At the r2SCAN with HSE06 band edges level, the point defect Ru_i in Al7GaN8 (No. 8) (an ordered alloy) (remark: a lower state may be missing; an unsure finite-size correction; a charge may not be stable; such peaks were too low in GaN) shows an emission peak if radiative (hole capture at charge +1) of 2.24 eV.
At the harmonic transition-state theory on RPBE//rev-vdW-DF2 level, the bond scission of adsorbed C2H5 that gives CH3* and CH2* on Si-terminated MoSi2(112) with the tetragonal crystal structure shows a log10 of the forward rate constant in s⁻¹ (200 °C) of -15.4, a log10 of the forward rate constant in s⁻¹ (300 °C) of -10.5, a log10 of the forward rate constant in s⁻¹ (400 °C) of -7.0 and a log10 of the backward rate constant in s⁻¹ (300 °C, per site at unit coverages) of -10.1.
At the HSE06 on r2SCAN geometries level, an O atom (bonded to 1 In, 2 Ga and 1 Zn; 2.77 Å from the defect) at an O vacancy holding two H (charge 0; as two H on metals; the missing O was bonded to 3 Ga; nearest metals Ga at 1.6 Å, Ga at 2.1 Å, Ga at 2.8 Å, Ga at 2.9 Å and Zn at 3.3 Å) in amorphous InGaZnO4 (cooled at 3 K/ps) (remark: such values missed their lab check; a learned potential made the glass; includes a lasting rearrangement of the glass; the sign means little, as η is near 1) shows a quadrupole coupling C_Q of ¹⁷O of -2.82 MHz.
At the LAK + Boltzmann transport level, CsCl-type RhAl(110) with a flat, clean surface (100 Å² surface cell) (remark: the same calculation in r2SCAN missed its lab check on pure metals) shows a diffuseness 1 - p of electron scattering (share of drift momentum lost, 0 if specular) of 0.100, an added resistivity times thickness per surface of a thick film (averaged over current directions) of 2.92 μΩ cm nm, an added resistivity times thickness per surface of a thick film (current along [001]) of 1.62 μΩ cm nm, an added resistivity times thickness per surface of a thick film (current along [1-10]) of 4.43 μΩ cm nm, a diffuseness 1 - p of electron scattering (share of drift momentum lost, 0 if specular) (before relaxation) of 0.094 and an added resistivity times thickness per surface of a thick film (if it were fully diffuse) of 29.29 μΩ cm nm.
At the r2SCAN with HSE06 band edges level, the point defect Cu_i in anatase TiO2 (remark: a lower state may be missing; such peaks were too low in GaN) shows an emission peak if radiative (electron capture at charge +3) of 1.25 eV.
At the binary-encounter-Bethe (BEB) theory on Hartree-Fock orbitals with an ωB97M-V threshold level, gaseous CuCp(SMe2) (name: (cyclopentadienyl)(dimethyl sulfide)copper) (remark: not checked against measurements; its ionization threshold is unsure; Hartree-Fock's electronic state may differ from DFT's) shows an electron-impact ionization rate coefficient (Maxwellian electrons, kT = 2 eV) of 1.6e-15 m³/s, an electron-impact ionization rate coefficient (Maxwellian electrons, kT = 3 eV) of 7.7e-15 m³/s, an electron-impact ionization rate coefficient (Maxwellian electrons, kT = 5 eV) of 3.6e-14 m³/s and an electron-impact ionization rate coefficient (Maxwellian electrons, kT = 10 eV) of 1.6e-13 m³/s.
According to scalar-relativistic Hartree-Fock, an isolated system of one neutral rhodium atom and one neutral tantalum atom (lowest electronic state found, relative to the separate atoms) (remark: not checked against measurements) has an interaction energy (0.8 Å apart) of 638.2 eV, an interaction energy (0.9 Å apart) of 374.8 eV and an interaction energy (1 Å apart) of 223.5 eV.
At the DD-PBE0 on HSE06 geometries level, the (Vac_Si + C_Si) complex in zincblende SiGe (an ordered alloy, charge +1, spin 1/2, about Cs symmetry, nucleus: Ge with 1 C at 2.08 Å and 3 Si at 2.44 Å, 3.41 Å from the atom with the most spin) (remark: sensitive to the k-mesh; the isotropic part lacks core polarization) shows an isotropic ⁷³Ge hyperfine coupling a of -7.36 MHz and an axial ⁷³Ge hyperfine coupling b (A∥ = a + 2b) of -1.28 MHz.
At the r2SCAN+rVV10 with HSE06 band edges level, interstitial B in 1T-HfS2 (P-3m1) (remark: a lower state may be missing; the guest may have taken a host atom's site) shows a highest stable charge of 3 e.
At the harmonic transition-state theory on RPBE//rev-vdW-DF2 level, the reaction Mo(PF2)2(PF3)2* → Mo(PF2)2(PF3)* + PF3* on Mo(110) (remark: a ligand is bound by another atom than usual; only an estimate, as no saddle converged) shows a log10 of the backward rate constant in s⁻¹ (300 °C, per site at unit coverages) of 3.8.
According to HSE06, calcium- and titanium-codoped wurtzite GaN, with 16.7% and 16.7% of cation sites occupied, respectively (stress-free, one quasi-random Ga32Ca8Ti8N48 cell, single domain) (remark: the same calculation in r2SCAN+rVV10 missed its lab check) has a piezoelectric constant d33 of 6.7 pm/V, a piezoelectric constant d31 of -3.0 pm/V, a piezoelectric constant d15 of -3.3 pm/V and a piezoelectric constant d33,f of a clamped film (along c) of 4.10 pm/V.
At the r2SCAN on HSE06 geometries level, the (N_O + N_O) complex in monoclinic HfO2 (No. 14) (charge +3, spin 1/2, on the O site with 3 Hf at a mean 2.08 Å and the O site with 3 Hf at a mean 2.08 Å, about C1 symmetry, nucleus: O with 4 Hf at 2.14 to 2.26 Å, 2.98 Å from the atom with the most spin) shows a quadrupole coupling eQVzz/h of ¹⁷O of -0.47 MHz and a net spin on the atom (in its Voronoi cell) of 0.015 electrons.